When Ir on Al's site in alpha-Al2O3 (R-3c) (charge -1, spin 1/2, about C1 symmetry, nucleus: O with 4 Al at 1.85 to 2.01 Å, 4.75 Å from the atom with the most spin) is calculated with PBEsol on HSE06 geometries, the isotropic ¹⁷O hyperfine coupling a is -8.24 MHz, the axial ¹⁷O hyperfine coupling b (A∥ = a + 2b) is -1.27 MHz, the quadrupole coupling eQVzz/h of ¹⁷O is 3.08 MHz and the net spin on the atom (in its Voronoi cell) is 0.009 electrons.